Calculated properties

- the gas-phase ion-pair formation e⁻ + SiCl(NMe2)3 → SiCl(NMe2)2⁺ + NMe2⁻ + e⁻: r²SCAN-D4//ωB97X-D3(BJ) (remark: not checked against measurements) thermochemical onset at 0 K 9.30 eV
- alpha-Si3N4, palladium in an interstitial position: DD-RSH-CAM (remark: a lower state may be missing; this method missed its lab check on levels) ZPL (e⁻ capture at q = +1) 4.30 eV, lattice relaxation energy for electron capture by the +1 charge state 0.89 eV, average phonon energy for electron capture in charge state +1 75 meV, Huang–Rhys factor S (lower bound, electron capture, q = +1) 11.9, configuration-coordinate crossing-point barrier for electron capture by the +1 charge state 3.26 eV, emission peak energy for radiative electron capture in charge state +1 3.41 eV
- clean Al-adatom-reconstructed AlN(0001)-2×2, reaction SiH4(g) → SiH3* + H* (dissociative adsorption; SiH3 goes to the Al adatom and H to the Al rest atom) at an adatom and the nearest rest atom (bare Al and bare Al), in-plane supercell area of 1.00 nm²: RPBE//r²SCAN+rVV10 (remark: not checked against measurements; other bonds change too; the product isn't quite the equation's) energy change on forming the product from the separated reactants -0.89 eV
- a 2-atom Ta cluster on bare GaN(10-10), unreacted with the surface: r²SCAN+rVV10 (remark: this method missed its lab check; rests on an intact structure that is metastable against reacting with the surface) energy of the heaped or upright form less the flat-lying form 2.92 eV
- substrate-free Hf0.5Zr0.5O2 film 16 cation layers thick, cut parallel to the (100) plane of the tetragonal P42/nmc crystal, 3.6 x 3.6 x 5.2 Å reference cell for hkl, interleaved Hf and Zr planes, uncovered surfaces: r²SCAN on r²SCAN+rVV10 geometries (remark: not checked against measurements) surface energy (mean of both faces) 1.41 J/m^2, total energy relative to the bulk m-phase (P21/c) 317.0 meV per cation, ΔE_bulk of the parent phase relative to the m-phase (P21/c) 113.7 meV per cation, vacuum-level difference ΔE_vac between the two sides (absolute value) 0.00 eV
- the aqueous cleavage of the Ti-N bond of Ti(OH)3-NH2 (a cluster model of the oxidised surface of a nitride of Ti) by H3PO4, 3 further explicit waters, etchant at 1 mol/L, a path on which the metal first binds the new group: PBE0-D3(BJ)/SMD//B3LYP-D4 (remark: this method missed its lab check; includes the metal's uptake of water; the metal may hold too few waters) relative free energy of the product complex (PC) at 25 °C, with the sum of the isolated reactants set to zero -62.3 kJ mol⁻¹
- amorphous HfO2 with 6.7 OH groups/nm², F atom (bonded to W) of intact adsorbed WF6, areal coverage of 0.84 per square nanometer: HSE06 ΔSCF on r²SCAN+rVV10 geometries (remark: its lab check passed, but had no case like this; one small patch, and a learned potential made the glass; partly dissociated, with a bond stretched by over 18%; a bond of the surface opens) F 1s core ionization energy (relative to the vacuum level of the surface with no adsorbate, calibrated using one experimental peak) 689.14 eV
- bare TiN(100), reaction HfCl4 → HfCl3* + Cl* at a full inhibitor layer of pyridine (bound by pyridine → C5H4N* + ½ H2; 4.5 per nm²), 1.78 nm² cell, gas at 10 Pa: transition-state theory on r²SCAN+rVV10 (remark: not checked against measurements; from a constrained structure, not a true saddle; other bonds change too; the inhibitors move aside, over an unknown barrier; the product can fall back, so it assumes a further step that takes 1 s; the top may be a constrained point on the way into the layer; with estimated vibrations) log10 of the net rate per site in s⁻¹ at 150 °C, for this reaction in the absence of competing ones -13.6, log10 of the net rate per site in s⁻¹ at 250 °C, for this reaction in the absence of competing ones -12.8, log10 of the net rate per site in s⁻¹ at 350 °C, for this reaction in the absence of competing ones -12.8